Computed values

Within DD-r2SCAN, the vacancy–Zr complex (VO–ZrHf) in monoclinic hafnia (O site in a shell of 3 Hf, mean radius 2.08 Å, charge states +1 and 0 with net moments of 1 μB and 0 μB respectively, the 0 state being metastable) (remark: the host also self-traps holes; such values missed their lab check) is found to have a luminescence band width at 0 K for capture of a hole by the defect with charge 0 of 0.49 eV.